Simulation summary

bromellite (BeO), W substituting for Be (WBe) / r²SCAN (remark: this charge state isn't settled) / Q_Bader(W), q = +1: 1.81 e / Q_Bader(W), q = -4: -1.47 e
ordered Ga0.5Al0.5Sb [P-4m2, No. 115], W substituting for Al (WAl), ordered alloy / r2SCAN+rVV10 / Q_Bader(W), q = +1: 0.57 e / Q_Bader(W), q = -1: 0.40 e